reaction Co(acac)2* → Co(CH3C(O)CHC(CH2)O)(acac)* + H* on Co/Si-terminated CoSi(100) precovered with 5.1 CH3 per nm², 1.56 nm² cell, acac: acetylacetonate
functional: harmonic transition-state theory on rev-vdW-DF2
remark: this method missed its lab check on clean surfaces' barriers; may be too fast, as any rise to the separated fragments isn't counted
log10(k1/s⁻¹), forward step, T = 200 °C: 1.5
log10(k1/s⁻¹), forward step, T = 300 °C: 3.0
log10(k1/s⁻¹), forward step, T = 400 °C: 4.1

monoclinic ZrO2 in P21/c, Hf on Zr's site next to Sc on Zr's site, charge -1, atom: O with 2 Zr at 2.13 to 2.24 Å, 1 Hf at 2.20 Å and 1 Sc at 2.21 Å, 2.2 Å from the defect
functional: r2SCAN ΔSCF
remark: such values missed their lab check
ΔEB(O 1s) relative to the same site in the perfect lattice: -0.38 eV
O 1s core-level shift with respect to the site-averaged pristine bulk value: -0.15 eV
O 1s BE shift due to initial-state effects, relative to the same lattice site in the pristine bulk: -0.41 eV
final-state contribution to the O 1s core-level shift relative to the same site in the perfect crystal: 0.03 eV

reaction NiCp(NO)* → Ni(NO)* + (Cp)* on Ni/Si-terminated NiSi(111) precovered with 2.6 N(CH3)2 per nm², 1.16 nm² cell
functional: harmonic transition-state theory on RPBE//rev-vdW-DF2
remark: the layer rearranges into a higher form than its reference, and a lower one may exist; the path may rise further; only an estimate, as no saddle converged; may be too fast, as any rise to the separated fragments isn't counted
log10 γ (reaction probability per gas-phase collision with the surface, no blocking by the layer, 300 °C): -21.5

amorphous phase of In-Ga-Zn-O with 10:1:1 cation stoichiometry, O atom (bonded to 4 In; 3.47 Å from the defect) at interstitial H (charge -1; as H on metal; nearest metals In at 1.7 Å, Zn at 2.2 Å, Ga at 3.0 Å, In at 3.1 Å and In at 3.5 Å)
functional: LAK on r2SCAN geometries
remark: such values missed their lab check; a learned potential made the glass; usually not the lowest form at this charge; includes a lasting rearrangement of the glass
C_Q (e²qQ/h) of ¹⁷O: 2.16 MHz

monoclinic HfO2(-111) hydroxylated to 2.3 bridged and 2.3 terminal OH groups/nm², C atom (in C11H19O2; bonded to 4 C; one of 2 alike) of reacted 2,2,6,6-tetramethyl-3,5-heptanedione (enol) (split into C11H19O2 (on Hf) and H (on O)), coverage 0.57 per nm²
functional: r2SCAN+rVV10
remark: other products may be lower
d_min(C–C): 1.53 Å
maximum bond distance r_max(C–C): 1.54 Å
perpendicular height above the outermost heavy atom of the adsorbate-free substrate: 2.5 Å

a-SiC:H with 42 at.% H (modeled as Si40C44H60), reaction Si-C + H2S → Si-SH + H-C of one molecule with one Si-C bond, at one 1.9 Å bond picked for a low transition state, with the attacked Si bonded to 4 C, and the leaving C to 4 Si at angles of 86°, 121° and 122° to the bond
functional: PBE0-D3(BJ) on r2SCAN+rVV10 geometries
remark: barely checked against measurements; the glass is a bond-switching model; probably about 0.2 eV too low, to judge by coupled cluster on molecules
TS energy (relative to the isolated molecule and bare glass): 1.23 eV
energy barrier relative to the most stable pre-reaction complex at the bond: 1.07 eV

gaseous Ir(PH2)F5
functional: PBE0-D3(BJ)//ωB97X-D3(BJ)
remark: spin-contaminated; a ground state's spin is unsure; a species has a lower, rearranged form; strong spin-orbit coupling is left out
energy of the quartet relative to the doublet: 0.7 kJ/mol

amorphous phase of In-Ga-Zn-O with 3:2:1 cation stoichiometry, O atom (bonded to 1 Ga and 2 Zn; 3.75 Å from the defect) at an O vacancy holding two H (charge +2; as one H on metal and a hydroxyl; the missing O was bonded to 3 In and 1 Ga; nearest metals In at 2.1 Å, In at 2.2 Å, Ga at 2.4 Å, In at 2.4 Å and Ga at 3.7 Å)
functional: r²SCAN
remark: not checked against measurements; a learned potential made the glass; without the cell's charged background, about 0.2 eV higher per unit of positive charge; with the core hole its sign may differ
initial-state O 1s binding energy relative to the average for oxygen in the defect-free film: -0.22 eV
defect-induced initial-state shift in the O 1s binding energy of the same atom: 0.21 eV

Hf0.5Zr0.5O2 (polar orthorhombic, No. 29) doped with Al on 3.12% of cation sites and H on 1.56% of anion sites, stress-free, one quasi-random Zr16Hf15AlO63H cell, lowest unconstrained path found for polarization reversal in 32 formula units
functional: r2SCAN+rVV10
remark: not checked against measurements
ferroelectric switching energy barrier: 48.1 meV per formula unit

LaF3(s) in P-3c1, etch reaction LaF3(s) + 3 NH3(g) → La(NH2)3(g) + 3 HF(g)
functional: RPBE//r2SCAN+rVV10
remark: only r2SCAN+rVV10 has a lab check's verdict
overall reaction energy per atom removed: 7.08 eV

amorphous Si3N4 with 4.3 NH2 and 4.3 NH per nm², C atom (in a molecule with no bond to the surface; bonded to 3 F and C; one of 2 alike) of intact adsorbed hexafluoroacetylacetone (enol), coverage 0.86 per nm²
functional: r2SCAN ΔSCF on r2SCAN+rVV10 geometries
remark: not checked against measurements; one small patch, and a learned potential made the glass; the surface is metastable, as it has a lower form; at best metastable, as a reacted form is lower
initial-state part of the C 1s shift (relative to C bonded to 3 F and C in gaseous Hhfac, a mean over 2 such atoms): -0.57 eV

4H-silicon carbide, N_C-Si_C complex, 4H polytype, charge -1, on the C site with 4 Si at 1.89 Å and the C site with 4 Si at 1.88 to 1.90 Å, atom: C with 4 Si at 1.85 to 1.90 Å, 3.0 Å from the defect
functional: HSE06 ΔSCF on r2SCAN geometries
remark: such values missed their lab check
ΔEB(C 1s) relative to the same site in the perfect lattice: -0.87 eV
C 1s core-level shift with respect to the site-averaged pristine bulk value: -0.89 eV

Ca single atom on a free-standing 1H-WSe2 monolayer with a single O-for-Se substitution in the top Se layer, where it lands from above, in a periodic sheet of 81 atoms
functional: r2SCAN+rVV10
remark: the spin state depends on the k-mesh
ε_HOMO relative to E_vac on the atom's side: -3.50 eV
E_LUMO vs. vacuum level on the side with the atom: -3.40 eV

aqueous [Ce(C2H6O2)(H2O)6]³⁺, distorted square antiprismatic, doublet, ligand bound by 2 alcohol OH, protonated at coordinated alcohol O ×2; ligand, in any protonation state: ethylene glycol
functional: B3LYP-D4/C-PCM with no outer waters
O-H bond distance (most positive H): 0.971 Å
zero point energy EZP: 599.7 kJ mol⁻¹
Ce coordination number: 8

three-coordinated Si defect (2 × Si, 1 × O neighbors) near the interface of Si(001) with HfO2, 0.4 Å into the Si from interface 1, the upper (001) face of Si against HfO2, total charge -1, reaction: Si-H → H in one of that atom's back bonds
functional: HSE06 + transition-state theory with a kT/h prefactor
remark: one path at one site in one model; a carrier stays in the bands, so the reacting atoms have another charge; this method missed its lab check
log₁₀ of the forward reaction rate (s⁻¹) including zero-point energy at 125 °C: -11.1
log₁₀ of the forward reaction rate (s⁻¹) including zero-point energy at 400 °C: -1.0

gallium arsenide, Pt_Ga defect, in its lowest form at each charge
functional: HSE
remark: the spin is unsure
ΔEf (q = +1, EF = E_VBM) at a hydrostatic volume change ΔV/V0 = -1.5%: -7 meV
ΔEf (q = +1, EF = E_VBM) at a hydrostatic volume change ΔV/V0 = +1.5%: 7 meV
formation energy shift for q = +1 at EF = EV under -2% in-plane biaxial strain on (001), energetically preferred orientation: -207 meV
formation energy shift for q = +1 at EF = EV under +2% in-plane biaxial strain on (001), energetically preferred orientation: 22 meV
formation enthalpy change of the defect in charge state +1 with uniaxial loading along [110] to -1% strain, preferred orientation, Fermi energy at the valence-band edge: -7 meV